Simulation summary

alpha-Ge, interstitial vanadium atom, at the measured lattice, charge +1, spin 2, about Td symmetry by DD-PBE0 on HSE06 geometries (remark: a mean over unlike nuclei or directions) => total spin population on the Ge atoms 1.14 electrons, total spin population on the V atoms 2.86 electrons
zinc-blende SiGe, complex formed by a phosphorus-for-germanium substitution and an antimony-for-silicon substitution, an ordered alloy, charge +1, spin 1/2, about C3v symmetry by r²SCAN on HSE06 geometries => total spin population on the Ge atoms 0.28 electrons, total spin population on the P atoms 0.25 electrons, total spin population on the Sb atoms 0.22 electrons, total spin population on the Si atoms 0.25 electrons